Compound, Space group, Functional, Rigidity modulus [GPa], Modulus of elasticity in tension [GPa], Transverse contraction ratio, Crystallographic density Dx [g/cc], Bulk modulus (K) [GPa], Universal anisotropy index A^U, experiment
RhInCa₂O₆, "P2₁/c, no. 14", r²SCAN, 68.3, 179, 0.31, 5.39, 157, 0.12, -
Sc2CoNiGa4, Amm2, r²SCAN, 59.1, 152, 0.29, 6.61, 119, 0.92, -
Y₃SbAs₂, "P-3m1, no. 164", r²SCAN+rVV10, 50.8, 125, 0.23, 5.72, 77.1, 0.72, -
InAlCr2O6, R3, r²SCAN+U, 111, 286, 0.29, 5.60, 222, 0.06, -
Al₃PtPdNiZr₃, "P-6, no. 174", r²SCAN, 74.0, 191, 0.29, 7.71, 154, 0.53, -
Sn₂Pd₉Fe, "P4/mmm, no. 123", r²SCAN, 56.2, 152, 0.35, 11.2, 172, 0.85, -
TiSc₄N₅, "I4/mmm, no. 139", r²SCAN, 177, 422, 0.19, 4.52, 226, 0.01, -
Rh₅Fe₄Mg, "P4/mmm, no. 123", r²SCAN, 96.5, 247, 0.28, 9.24, 187, 0.21, -
CaBaGe, "Pnma, no. 62", r²SCAN, 19.7, 49.2, 0.25, 4.15, 32.3, 0.40, -
Bi₄ScYLa₂, "P2/m, no. 10", r²SCAN+rVV10, 32.3, 81.7, 0.26, 7.95, 57.3, 1.4, -
Bi₂Zr₆P, "P-62m, no. 189", r²SCAN, 53.3, 138, 0.30, 8.31, 113, 0.21, -
Hf₃S₄, "Cmmm, no. 65", r²SCAN, 54.2, 140, 0.29, 8.33, 113, 2.4, -
Pd₄La₄Sr, "I4/m, no. 87", r²SCAN, 15.6, 41.6, 0.34, 6.32, 41.9, 0.81, -
Mg5In, Amm2, r²SCAN, 18.2, 47.7, 0.31, 2.90, 42.2, 0.06, -
CuCl, "Pa-3, no. 205", r²SCAN, 20.0, 54.5, 0.36, 4.76, 65.9, 0.02, "CuCl (F-43m): Young's modulus = 24.8 GPa; CuCl (nantokite, F-43m): density = 4.14 g/cm³ (measured specific gravity); CuCl (sphalerite, F-43m): bulk modulus = 39.3 GPa; CuCl (zincblende, F-43m): shear modulus = 8.78 GPa (Hill average from single-crystal stiffnesses, ultrasonic pulse), Poisson's ratio = 0.396 (Hill average from single-crystal stiffnesses, ultrasonic pulse)"
Mn24Co5, P1, r²SCAN, 56.4, 138, 0.22, 6.91, 83.3, 0.50, -
Zr₅Si₂Bi, "I4/mcm, no. 140", r²SCAN, 71.1, 178, 0.26, 7.25, 120, 0.23, -
HgSbAs, "R3m, no. 160", r²SCAN+rVV10, 10.3, 26.3, 0.27, 7.66, 12.3, 3.4, -
C₂₀H₁₆Cl₂N₂O₄Zn₂, "P-1, no. 2", r²SCAN+rVV10, 7.2, 19.5, 0.35, 1.90, 14.6, 6.5, -
Sn₅Ba₂Ge, "I4mm, no. 107", r²SCAN, 14.2, 37.4, 0.32, 6.00, 33.3, 0.50, -
Ni₃MoCa₂P₄, "P-4m2, no. 115", r²SCAN, 65.2, 167, 0.28, 5.26, 128, 0.04, -
Li2CuSn, F-43m, r²SCAN, 36.6, 90.6, 0.24, 5.32, 58.0, 1.9, -
Mn(BH4)2, I41/acd, r²SCAN, 12.8, 33.7, 0.32, 1.59, 30.0, 0.88, -
elpasolite YNaCs₂F₆, "Fm-3m, no. 225", r²SCAN, 20.9, 53.0, 0.27, 4.44, 38.2, 0.00, -